Simulation summary

## TiSc$_2$O$_5$ in Cmc2$_1$, O self-interstitial
the study of a defect in HSE06 (with r2SCAN's lattice and size correction) results
HSE06 donor charge transition level below the conduction band minimum: 3.96 eV
HSE06 acceptor ionisation energy of the defect, measured from the top of the valence band: 3.31 eV
deepest defect level from the nearest band edge (HSE06): 1.72 eV

## SnZn$_8$Au$_6$(12-32) surface in R-3
r²SCAN results
surface energy σ: 0.76 J m⁻²

## PdBi$_{24}$Sb$_7$S$_{48}$(2-12) surface in P1
r2SCAN+rVV10 results
surface energy σ: 0.36 J m⁻²

## FeSn$_2$ (iron distannide) in I4/mcm
PBEsol results
max. atomic moment: 1.73 Bohr magnetons
volume magnetization μ$_{0M}$: 0.00 T
spin polarization ratio at the Fermi energy (absolute value): 0.00 %
energy advantage of parallel spin alignment over the best alternative arrangement: -42 meV per magnetic atom
experiment: ordered moment 1.6 μB (tetragonal, for Fe, neutron diffraction)